First-principles data

[PBEsol] Mg2CuSn (space group F-43m): lowest optical phonon at the zone centre (negative if imaginary) = 51.01 cm⁻¹
[r2SCAN] Mg1 S2 Te2 Zn3 (space group C2, No. 5), uniaxial [100] strain of +1.6%, laterally clamped: lowest optical phonon at the zone centre (negative if imaginary) = 70.13 cm⁻¹
[HSE06] Pd1 Sr1 Zn1 (space group P-6m2, No. 187): lowest optical phonon at the zone centre (negative if imaginary) = 88.54 cm⁻¹
[r2SCAN] Al5 As4 In2 P3 (space group R3m, No. 160), uniaxial [0001] strain of -4.5%, laterally clamped: lowest optical phonon at the zone centre (negative if imaginary) = 37.13 cm⁻¹, mean electronic relative permittivity = 8.316, long-wavelength refractive index (mean over directions) = 2.884
[PET-MAD-S 1.6 (machine-learned potential)] Pd2 Ta1 Ti1 (space group P4mm, No. 99): lowest optical phonon at the zone centre (negative if imaginary) = 124.9 cm⁻¹
[SevenNet-l3i5 (machine-learned potential)] Al3 Co1 Ir2 (space group P-3m1, No. 164): lowest optical phonon at the zone centre (negative if imaginary) = 115.9 cm⁻¹
[r2SCAN+D3(BJ)] GePTe3 (space group R-3), +3% biaxial strain in the (0001) plane (remark: doubtful: it relaxed to a cell whose proportions differ from the given one's by over 8%): lowest optical phonon at the zone centre (negative if imaginary) = 36.04 cm⁻¹
[r2SCAN] Ge2 Mo3 Si1 Ti3 (space group P-62m, No. 189): lowest optical phonon at the zone centre (negative if imaginary) = 126.9 cm⁻¹
[PET-MAD-S 1.6 (machine-learned potential)] As1 Cu1 Na5 Sb1 (space group R3m, No. 160): lowest optical phonon at the zone centre (negative if imaginary) = 48.50 cm⁻¹
[r2SCAN] La2 P2 Pd1 Pt1 (space group P-6m2, No. 187), (0001) in-plane biaxial strain of +1%: lowest optical phonon at the zone centre (negative if imaginary) = 66.08 cm⁻¹
[vdW-DF2] KBrCl2 (space group R-3m): lowest optical phonon at the zone centre (negative if imaginary) = 62.38 cm⁻¹
[PBEsol] InGaS2Se (space group Cm), +2.25% biaxial strain in the (001) plane: lowest optical phonon at the zone centre (negative if imaginary) = 27.38 cm⁻¹
[PBEsol] O2 Pb1 (space group C2/m, No. 12), under 3 GPa: lowest optical phonon at the zone centre (negative if imaginary) = 73.95 cm⁻¹
[r2SCAN] Bi1 Cl6 Li1 Na2 (space group R3, No. 146): lowest optical phonon at the zone centre (negative if imaginary) = 74.07 cm⁻¹, mean electronic relative permittivity = 3.089, long-wavelength refractive index (mean over directions) = 1.758, birefringence (extraordinary less ordinary index) = 0.001
[HSE06] γ-TiAl (space group P4/mmm), -3% uniaxial strain along [001], other dimensions held: lowest optical phonon at the zone centre (negative if imaginary) = 296.3 cm⁻¹
[HSE03] Ni2Cd3 (space group P-3m1): lowest optical phonon at the zone centre (negative if imaginary) = 92.00 cm⁻¹
[r2SCAN] Cd1 Hg3 S1 Se1 Te2 (space group Cm, No. 8): lowest optical phonon at the zone centre (negative if imaginary) = 15.67 cm⁻¹
[PET-OMAD-S (machine-learned potential)] Hg1 Mg5 O6 (space group P-3m1, No. 164): lowest optical phonon at the zone centre (negative if imaginary) = 29.20 cm⁻¹
[r2SCAN] rock salt TaC (space group Fm-3m, No. 225), (110) in-plane biaxial strain of -0.5%: lowest optical phonon at the zone centre (negative if imaginary) = 541.1 cm⁻¹
[r2SCAN] Ag2 Br2 Cl2 Hg1 (space group C2, No. 5): lowest optical phonon at the zone centre (negative if imaginary) = 14.51 cm⁻¹
[PBEsol] NbCoGe (space group P4/nmm): lowest optical phonon at the zone centre (negative if imaginary) = 119.9 cm⁻¹
[r2SCAN] Au1 Cl1 I2 Na4 (space group P2/m, No. 10): lowest optical phonon at the zone centre (negative if imaginary) = 31.91 cm⁻¹, mean electronic relative permittivity = 3.553, long-wavelength refractive index (mean over directions) = 1.885
[PBEsol] Ge1 Mg4 N8 Si3 (space group P1, No. 1), under uniaxial strain of +1.2% in the [010] direction: lowest optical phonon at the zone centre (negative if imaginary) = 185.8 cm⁻¹, mean electronic relative permittivity = 4.574, long-wavelength refractive index (mean over directions) = 2.139
[r2SCAN] trigonal BaSi2 (space group P-3m1, No. 164): lowest optical phonon at the zone centre (negative if imaginary) = 138.5 cm⁻¹